Computed values

Formula & System & Theory & Remark & Reaction energy for chemisorption from the gas, with reaction at the surface (negative = exothermic) [eV] \\
\hline
acetylacetone (enol) adsorbed on hydroxylated wurtzite ZnO(0001), with 5.6 bridging OH per nm² & coverage 0.92 per nm², reacted: split into C5H7O2 (on Zn) and H (on O), 1 O-H bond opened & r2SCAN+rVV10 & not checked against measurements; the slab has an unscreened polarization field; other products may be lower & -2.19 \\
SiMe3Cl adsorbed on bare monoclinic ZrO2(-111) & coverage 0.75 per nm², reacted: split into SiC3H9 (on O) and Cl (on Zr), 1 Si-Cl bond opened & ωB97M-V//r2SCAN+rVV10 & not checked against measurements; other products may be lower & -2.64 \\
F2 adsorbed on amorphous Si3N4 with 4.3 NH2 and 4.3 NH per nm² & coverage 0.86 per nm², reacted: split into 2 × F (on Si), 1 F-F bond opened & rev-vdW-DF2//r2SCAN+rVV10 & not checked against measurements; one small patch, and a learned potential made the glass; the surface is metastable, as it has a lower form & -5.39 \\
HNEtMe adsorbed on α-cristobalite SiO2(101) with 4.9 single silanols per nm² & coverage 0.61 per nm², reacted: C3H10N (with H from the surface, unbound) & ωB97M-V//r2SCAN+rVV10 & the same calculation in r2SCAN+rVV10 missed its lab check; other products may be lower & -0.93 \\
SiH2I2 adsorbed on bare Si0.5Ge0.5(100), with buckled dimers (p(2×2)) & coverage 0.82 per nm², reacted: split into SiH2I (on Ge and Si) and I (on Si), 1 I-Si bond opened & RPBE-D3//r2SCAN+rVV10 & the same calculation in r2SCAN+rVV10 missed its lab check; one random arrangement of the alloy; other products may be lower & -2.32 \\
atomic S adsorbed on Si(111), with one H on each top Si atom & coverage 0.87 per nm², reacted: SH (with H from the surface, on Si) & RPBE-D3//r2SCAN+rVV10 & not checked against measurements; other products may be lower & -3.69 \\
SiH2Cl2 adsorbate on a clean TiO2(101) substrate (anatase phase) & coverage 0.86 per nm², reacted: split into SiH2Cl (on O and Ti) and Cl (on Ti), 1 Si-Cl bond opened & RPBE-D3//r2SCAN+rVV10 & not checked against measurements; other products may be lower & -1.10 \\
CF2 adsorbed on the clean C54 TiSi2(001) surface & coverage 0.64 per nm², reacted: split into CF (on Si and Ti) and F (on Ti), 1 C-F bond opened & rev-vdW-DF2 & not checked against measurements; the thin slab distorts; the surface is metastable, as it has a lower form; other products may be lower & -5.24 \\